DFT results

formula & symmetry & functional & remark & enthalpy of mixing ΔH$_{mix}$ from the P4/mmm end members Zr$_{3}$PdZn$_{2}$ and Ta$_{3}$PdZn$_{2}$ [meV atom⁻¹] \\
\hline
ZrTa$_{2}$PdZn$_{2}$ & I4mm, no. 107 & HSE06 & doubtful: the cell and its end members may not have kept one structure & 23.08 \\